First-principles data

When a Ca–Nb defect pair (Ca_Hf–Nb_Hf) in monoclinic HfO2 in #14 (charge 0, spin 1/2, about C1 symmetry, nucleus: O with 3 Hf at 2.04 to 2.19 Å, 2.79 Å from the atom with the most spin) is calculated with HSE06 (remark: this charge is never the stable one), the ¹⁷O A-tensor eigenvalue of smallest magnitude is -0.74 MHz, the ¹⁷O A-tensor eigenvalue of intermediate magnitude is -1.15 MHz, the ¹⁷O A-tensor eigenvalue of largest magnitude is -21.5 MHz and the A_iso^core(¹⁷O) is 5.66 MHz.

When OH adsorbed on low-cristobalite SiO2(101) with a surface OCH3 density of 4.9 nm⁻² (molecularly adsorbed at 0.61 per nm²) is calculated with r2SCAN+rVV10 (remark: at best metastable, as a reacted form is lower in r2SCAN+rVV10), the shortest bond from adsorbate O to surface Si is 1.82 Å and the largest Δd(O-H) on adsorption is -0.007 Å.

We ran ωB97M-V//ωB97X-D3(BJ) on the encounter complex in the gas-phase protolytic reaction of Sn(CH3)(OH)3 with H2O yielding Sn(OH)4 and CH4 (multiplicity: singlet) (remark: not checked against measurements) and found that its H(298 K) − ΣH(free reactants, 298 K) is -41.8 kJ mol⁻¹.

When a Sc–vacancy defect pair (Sc_Hf–Va_O) in ordered Hf0.5Zr0.5O2 in #7 (O position, neighbour shell 2 Hf + 2 Zr averaging 2.19 Å, spin moment 1 μB at q = 0, 0 μB at q = -1, metastable at q = 0) is calculated with HISS + one-dimensional multiphonon theory with HSE06 coupling (remark: such values missed their lab check badly, and real capture can be far faster), the direct multiphonon electron capture cross-section at room temperature, charge state 0 is 1.3e-17 cm².

When an O atom (bonded to 4 In at 2.11 to 2.33 Å) in amorphous indium zinc oxide with an atomic In:Zn ratio of 2:1 (pristine structure from quench run 3) is calculated with LAK on r2SCAN geometries (remark: such values missed their lab check; a learned potential made the glass; the sign means little, as η is near 1), the electric quadrupole coupling constant C_Q of the O-17 nucleus is -2.09 MHz.

We ran rev-vdW-DF2 on SiH3N(CH3)2* → SiH2N(CH3)2* + H* on the Si-terminated CoSi2(111) surface with 3.4 acac/nm² preadsorbed (1.49 nm² cell, acac: acetylacetonate) (remark: this method missed its lab check on clean surfaces' barriers; the layer has a lower arrangement that the search missed; the surface itself rearranges; counts from the reactant's rearranged layer; the top may be too high, as its layer is in a higher form than the reactant's; the clean surface was searched harder than the layer; it binds differently on the clean surface; the clean surface's cell may differ in width; the clean surface's value is doubtful) and found that its difference in gas-referenced transition-state energy between the covered and clean surfaces (covered − clean) is 1.38 eV.

We ran DD-RSH-CAM on a Co substitutional on Mo (Co_Mo) in rhombohedral MoS2 (remark: less sure for a partly filled d or f shell; this method missed its lab check) and found that its E_CBM - E(-/2-) is 0.50 eV.

When a Ni substitutional on Ga (Ni_Ga) in GaN (charge state -1, 2 unpaired electrons, free-carrier scattering neglected, defect concentration 1 × 10²⁰ cm⁻³, directionally averaged) is calculated with r2SCAN + T-matrix and Boltzmann transport (remark: this method missed its lab check on dopants that give free carriers; leaves out scattering by the defect's spin or reorientation), the lattice thermal conductivity κ_L at room temperature in the mass-only approximation for defect scattering is 228 W/m-K.

When the band of the antisymmetric W-F stretch of F bonded to Mo and W (2 modes per cell) at the reacting site after the step WF6 → WF5* + F* on Mo(110) (clean) (computational cell 1.1 nm² in area) is calculated with rev-vdW-DF2 (remark: such values missed their lab check in r2SCAN+rVV10; the product may have lower forms), the intensity-weighted mean harmonic frequency is 488 cm^-1.

When a H–H defect pair (H_i–H_i) in cubic Y2O3 (charge +1, spin 1/2, about C1 symmetry, nucleus: O with 4 Y at 2.26 to 2.33 Å and 1 H at 2.33 Å, 2.33 Å from the atom with the most spin) is calculated with PBEsol on HSE06 geometries (remark: this charge is never the stable one), the isotropic hyperfine parameter a for ¹⁷O is -18.1 MHz, the ¹⁷O anisotropic hfi parameter (A∥ − a)/2 is -16.5 MHz, the ¹⁷O quadrupolar coupling constant C_Q is -1.42 MHz and the atomic spin population (Voronoi partitioning) is 0.105 electrons.

When the band of the O-H stretch of weakly hydrogen-bonded OH bonded to two Al (the lower in wavenumber of 2 such; one mode per cell) at the reacting site before the step O-SiMe3* + Al2Me6 → O-Al2Me5* + SiMe4 (earlier: SiMe3(NMe2) binds at O-H and loses NMe2 as HNMe2) on hydroxylated alpha-Al2O3 (0001) carrying 15.3 × 10¹⁴ bridging OH/cm² (computational cell 1.4 nm² in area) is calculated with PBEsol (remark: not checked against measurements), the IR intensity per cell with the field normal to the surface is 49 km/mol.

We ran r2SCAN + T-matrix and Boltzmann transport on La on C's site in 4H-SiC in P63mc (4H polytype, hexagonal (h) C site, charge +3, La relaxed off the site, no free-carrier scattering, 1e20 defects/cm³, averaged over directions) (remark: this method missed its lab check on dopants that give free carriers; the defect's scattering is probably a little low) and found that its relative decrease in lattice thermal conductivity κ_L at room temperature is 77 % and its increase in thermal resistivity at room temperature is 7.6 m K/kW.

When polar orthorhombic (Pca21) HfO2 with Mg on 6.25% of the cation sites and Ta on 12.5% of the cation sites (no applied stress, one SQS realization with cell contents Hf26Ta4Mg2O64) is calculated with r2SCAN+rVV10, the Bader charge of Ta (average) is 3.04 e and the Bader charge of Mg (average) is 1.77 e.

We ran HSE06 (relaxed in HSE06) + transition-state theory with r2SCAN prefactors on interstitial H in amorphous SnO2 (156-atom sample no. 2) (remark: a learned potential made the glass; the activation energy is too high, to judge by measurements on In-Ga-Zn oxides) and found that its log₁₀ D_q (cm² s⁻¹), q = +1, at 100 °C is -22.3, its log₁₀ D_q (cm² s⁻¹), q = +1, at 200 °C is -17.8, its log₁₀ D_q (cm² s⁻¹), q = +1, at 300 °C is -14.8 and its log₁₀ D_q (cm² s⁻¹), q = +1, at 400 °C is -12.7.

We ran optB88-vdW//rev-vdW-DF2 on Ta(CH3O)2(NH2)(a) + H(a) → Ta(CH3O)(NH2)(a) + CH3OH(a) on an ε-TaN(10-11) slab terminated by N atoms (remark: the same calculation in rev-vdW-DF2 missed its lab check; probably too high; only an estimate, as no saddle converged) and found that its E_TS − E_IS, with the reactants adsorbed separately as the initial state is 1.63 eV.

When the reaction Al(CH3CH(CH2)CH3)2F* → Al(CH3CH(CH2)CH3)F* + CH3CH(CH2)CH3* on Al-terminated NiAl(100) is calculated with optB88-vdW//rev-vdW-DF2 (remark: the same calculation in rev-vdW-DF2 missed its lab check; the barrier may be far too high, as the top wasn't joined to the reactant; no saddle, as the path falls straight to the products), the activation energy along the proposed path, from the adsorbed reactant is 0.34 eV and the highest energy on the proposed pathway, relative to the vapor-phase reactant is -2.23 eV.

We ran HSE06-D3//r2SCAN+rVV10 on N2O on fluorinated anatase-phase TiO2(101) with terminal and bridging F densities of 5.2 and 5.2 nm⁻² (molecularly adsorbed at 0.86 per nm²) (remark: not checked against measurements) and found that its adsorbate binding energy E_b (more negative = stronger binding) is -0.22 eV.

We ran PBEsol on a B substitutional on O (B_O) in MgO (neutral charge state, spin magnetic moment 3 μ_B) and found that its isotropic on-site force constant of B is 13.3 eV/Å².

We ran PBEsol on perovskite KNbO3 ((110) film at 0% biaxial strain, space group R3m, pseudocubic axes a ≤ b) (remark: not checked against measurements; one mode may be slightly unstable) and found that its mean Nb polar displacement along the a axis is 0.103 Å, its mean Nb polar displacement along the b axis is 0.104 Å and its mean polar off-centring of niobium along the c axis is 0.102 Å.

When zinc on the hafnium site near the interface of a-HfO2 on a-InGa3Zn2O8 (z = 1.3 Å into a-HfO2 (z = 0 at interface 2), bonding neighbors: 6 O) is calculated with HSE06 (remark: one site in one model; a metastable level; involves a charge at which the stack's own anions bond to each other; not converged with the cell's size; a broken-symmetry spin state; this method missed its lab check), the Fermi level above the amorphous InGa3Zn2O8 VBM at which charge states +2 and +1 have equal formation energy is 2.64 eV, the E_C − E_t (+2/+1, a-InGa3Zn2O8) is 0.22 eV, the Fermi level above the amorphous HfO2 VBM at which charge states +2 and +1 have equal formation energy is 2.56 eV and the E_C − E_t (+2/+1, a-HfO2) is 2.99 eV.

When the reaction Al(acac)(CH3)* → Al(acac)* + CH3* on Ru(10-11) (acac: acetylacetonate) is calculated with harmonic transition-state theory on RPBE//rev-vdW-DF2, the base-10 logarithm of the forward reaction rate constant in s⁻¹ at 200 °C is 3.8, the base-10 logarithm of the forward reaction rate constant in s⁻¹ at 300 °C is 5.4, the base-10 logarithm of the forward reaction rate constant in s⁻¹ at 400 °C is 6.5 and the log10 of the reverse rate coefficient in s⁻¹ per surface site at 300 °C, for unit coverages of the reacting species is 9.0.

We ran r2SCAN on HSE06 geometries on a Ge–O defect pair (Ge_Al–O_N) in AlN (charge +1, spin 1/2, about Cs symmetry, nucleus: O with 3 Al at 1.83 to 1.84 Å, part of the defect, 2.48 Å from the atom with the most spin) (remark: this charge is never the stable one; in a test radical the isotropic part was over 25% off the all-electron value) and found that its isotropic hyperfine parameter a for ¹⁷O is -155 MHz and its ¹⁷O anisotropic hfi parameter (A∥ − a)/2 is -23.8 MHz.

When the V_C–S complex in orthorhombic Mo2C in #60 (S at a site neighboring 6 Mo) is calculated with r2SCAN (remark: rough, from a coarse k-mesh), the relaxation volume ΔV_rel is 10.1 Å^3.

We ran r2SCAN+rVV10 on initially clean Cu(100) after adsorption of 23.7 F atoms per nm² (periodic surface cell, 1.01 nm² in area) (remark: a rebuilt layer, which a real surface needn't reach) and found that its average Bader charge of added F bonded to 3 Cu, at least one of which lies more than 0.6 Å above it is -0.73 e and its average F-Cu bond length for added F bonded to 3 Cu (at least one of them more than 0.6 Å above the F) is 2.071 Å.